Ba₂IrN [I-42d, No. 122] | r²SCAN+rVV10 | quadrupole coupling size (N) 2.01 MHz | highest NQR line (N) 1.51 MHz